DFT results

Q: What does r2SCAN+rVV10 give for a (1 1 -1)-oriented surface of monoclinic Ba2GeAs2 (space group P2_1/c, #14)?
A: The ionization energy is 3.09 eV.

Task: estimate the r²SCAN result for a (11-20)-oriented surface of rhombohedral Cd4ZnTe5 (space group R3m, #160).
Answer: ionization energy 5.52 eV

Task: estimate the r2SCAN+U result for a (0 0 1)-oriented surface of tetragonal K2MnV2O7 (space group P-42_1m, #113).
Answer: ionization energy 3.52 eV

Q: What does r²SCAN give for a (0 0 1)-oriented surface of orthorhombic distrontium silicide?
A: The ionization energy is 2.47 eV.

Q: What does r²SCAN give for a (1 0 0)-oriented surface of tetragonal Li2MgF4 (space group P4_122, #91)?
A: The ionization energy is 7.91 eV.

Q: What does r²SCAN give for a (0 1 0)-oriented surface of monoclinic Gd2Si4CN6 (space group P2_1/c, #14)?
A: The ionization energy is 3.55 eV.

Q: What does r2SCAN+rVV10 give for the (10-14) surface of KHoTe2 (space group R-3m) (remark: 4f levels left out)?
A: The ionization energy is 4.78 eV.

Task: estimate the r2SCAN+rVV10 result for a (10-14)-oriented surface of rhombohedral BaCaTe2 (space group R-3m, #166).
Answer: ionization energy 4.60 eV

Q: What does r2SCAN+rVV10 give for a (0 1 1)-oriented surface of wittichenite (BiCu3S3)?
A: The ionization energy is 5.19 eV.
As measured, BiCu3S3 (P212121) has an ionisation energy of 4.98 eV (XPS).

Task: estimate the r2SCAN+rVV10 result for the (116) surface of MgCd2Te3 (space group I-4m2).
Answer: ionization energy 5.71 eV

Q: What does r²SCAN give for a (1 0 0)-oriented surface of triclinic Sm2As4O9 (space group P-1, #2) (remark: 4f levels left out)?
A: The ionization energy is 5.90 eV.

Q: What does r²SCAN give for a (1 0 1)-oriented surface of Ruddlesden-Popper Sr3Mn2O7?
A: The ionization energy is 4.82 eV.

Q: What does r2SCAN+rVV10 give for a (11-20)-oriented surface of trigonal Zn2TeSe (space group P3m1, #156)?
A: The ionization energy is 5.47 eV.

Task: estimate the r²SCAN result for a (1 0 -1)-oriented surface of triclinic CaBi4O8 (space group P-1, #2).
Answer: ionization energy 4.43 eV

Q: What does r2SCAN+rVV10 give for the (111) surface of Li3Sb (space group Fm-3m)?
A: The ionization energy is 3.11 eV.
Measurements on Li3Sb (α, Na3As type, P63/mmc) find an ionisation energy of 3.9 eV (photoemissive threshold).

Q: What does r²SCAN give for a (1 1 1)-oriented surface of cubic Ba2ZnTeO6 (space group Fm-3m, #225)?
A: The ionization energy is 4.73 eV.

Q: What does r2SCAN+rVV10 give for the (0001) surface of Sr3Pb2Bi2Te2S6 (space group P-3m1)?
A: The ionization energy is 5.77 eV.

Q: What does r2SCAN+rVV10 give for a (0 1 0)-oriented surface of triclinic antimony(III) azide (space group P-1, #2)?
A: The ionization energy is 7.06 eV.

Task: estimate the r2SCAN+rVV10 result for a (1 0 0)-oriented surface of cubic spinel zinc gallium oxide.
Answer: ionization energy 6.35 eV

Q: What does r2SCAN+rVV10 give for a (1 0 0)-oriented surface of triclinic NaGeTe2 (space group P-1, #2)?
A: The ionization energy is 4.00 eV.

Task: estimate the r2SCAN+rVV10 result for a (1 0 0)-oriented surface of monoclinic palladium(II) sulfite (space group P2_1/m, #11).
Answer: ionization energy 7.08 eV

Task: estimate the r2SCAN+rVV10 result for a (0001)-oriented surface of trigonal Bi2Ge2Se5 (space group P-3m1, #164).
Answer: ionization energy 5.62 eV

Q: What does r²SCAN give for a (11-20)-oriented surface of rhombohedral Sr3HoRhO6 (space group R-3c, #167) (remark: 4f levels left out)?
A: The ionization energy is 2.83 eV.

Task: estimate the r²SCAN result for a (1 3 0)-oriented surface of orthorhombic SrCaMgP2 (space group Cmc2_1, #36).
Answer: ionization energy 3.31 eV

Q: What does r²SCAN give for a (1 0 1)-oriented surface of monoclinic LaSb3Se6 (space group P2_1/m, #11)?
A: The ionization energy is 5.50 eV.

Q: What does r²SCAN give for the (100) surface of BaSi2O5 (space group Pnma)?
A: The ionization energy is 5.02 eV.

Q: What does r²SCAN give for a (01-12)-oriented surface of rhombohedral ZnPtF6 (space group R-3, #148)?
A: The ionization energy is 8.86 eV.

Task: estimate the r²SCAN result for a (1 0 0)-oriented surface of cubic calcium dioxide (space group Pa-3, #205).
Answer: ionization energy 4.25 eV

Task: estimate the r2SCAN+rVV10 result for a (1 0 1)-oriented surface of tetragonal Hg2SiS4 (space group I-42m, #121).
Answer: ionization energy 6.45 eV

Q: What does r²SCAN give for a (0 1 0)-oriented surface of monoclinic AgCdGaSe3 (space group Cm, #8)?
A: The ionization energy is 5.73 eV.

Task: estimate the r2SCAN+rVV10 result for a (01-12)-oriented surface of rhombohedral magnesium fluosilicate (space group R-3, #148).
Answer: ionization energy 10.15 eV

Task: estimate the r2SCAN+U result for the (11-2) surface of BaMn(AsO4)2 (space group C2/m).
Answer: ionization energy 7.69 eV